{"formula": "HPTeO5", "sg": "P-1", "xc": "r²SCAN", "mean Bader basin volume V_Bader of H [Å^3]": 1.9, "mean Bader basin volume V_Bader of P [Å^3]": 2.9, "mean Bader basin volume V_Bader of Te [Å^3]": 13.9, "mean Bader basin volume V_Bader of O [Å^3]": 16.7}
{"formula": "CsSbH2Cl8", "sg": "P-1", "xc": "r²SCAN+rVV10", "mean Bader basin volume V_Bader of Cs [Å^3]": 36.6, "mean Bader basin volume V_Bader of Sb [Å^3]": 12.2, "mean Bader basin volume V_Bader of H [Å^3]": 3.9, "mean Bader basin volume V_Bader of Cl [Å^3]": 31.1}
{"formula": "Ni5Rh4Cu", "sg": "C2/m", "xc": "r²SCAN", "mean Bader basin volume V_Bader of Ni [Å^3]": 10.6, "mean Bader basin volume V_Bader of Rh [Å^3]": 14.5, "mean Bader basin volume V_Bader of Cu [Å^3]": 10.6}
{"formula": "VMo11", "sg": "Immm", "xc": "r²SCAN", "mean Bader basin volume V_Bader of V [Å^3]": 10.8, "mean Bader basin volume V_Bader of Mo [Å^3]": 15.9}
{"formula": "La2RuRh4B4", "sg": "Fmmm", "xc": "r²SCAN", "mean Bader basin volume V_Bader of La [Å^3]": 19.6, "mean Bader basin volume V_Bader of Ru [Å^3]": 17.4, "mean Bader basin volume V_Bader of Rh [Å^3]": 16.0, "mean Bader basin volume V_Bader of B [Å^3]": 8.9}
{"formula": "ScHf2Pd3", "sg": "P4/mmm", "xc": "r²SCAN", "mean Bader basin volume V_Bader of Sc [Å^3]": 11.4, "mean Bader basin volume V_Bader of Hf [Å^3]": 14.0, "mean Bader basin volume V_Bader of Pd [Å^3]": 23.3}
{"formula": "La3AcCu2O8", "sg": "P4mm", "xc": "r²SCAN+U", "mean Bader basin volume V_Bader of La [Å^3]": 17.9, "mean Bader basin volume V_Bader of Cu [Å^3]": 12.6, "mean Bader basin volume V_Bader of Ac [Å^3]": 20.7, "mean Bader basin volume V_Bader of O [Å^3]": 13.3}
{"formula": "Ti5TaC4", "sg": "C2/m", "xc": "r²SCAN", "mean Bader basin volume V_Bader of Ti [Å^3]": 11.9, "mean Bader basin volume V_Bader of Ta [Å^3]": 10.7, "mean Bader basin volume V_Bader of C [Å^3]": 13.1}
{"formula": "Cu3Zn3Ga", "sg": "Cmmm", "xc": "r²SCAN", "mean Bader basin volume V_Bader of Cu [Å^3]": 12.9, "mean Bader basin volume V_Bader of Zn [Å^3]": 13.7, "mean Bader basin volume V_Bader of Ga [Å^3]": 15.1}
{"formula": "NbVPd2", "sg": "P4/mmm", "xc": "r²SCAN", "mean Bader basin volume V_Bader of Nb [Å^3]": 14.3, "mean Bader basin volume V_Bader of V [Å^3]": 11.1, "mean Bader basin volume V_Bader of Pd [Å^3]": 17.6}
{"formula": "Ca4Zn3", "sg": "R-3m", "xc": "r²SCAN", "mean Bader basin volume V_Bader of Ca [Å^3]": 17.7, "mean Bader basin volume V_Bader of Zn [Å^3]": 41.1}
{"formula": "RhPdCu3", "sg": "Cm", "xc": "r²SCAN", "mean Bader basin volume V_Bader of Rh [Å^3]": 14.8, "mean Bader basin volume V_Bader of Pd [Å^3]": 15.1, "mean Bader basin volume V_Bader of Cu [Å^3]": 11.3}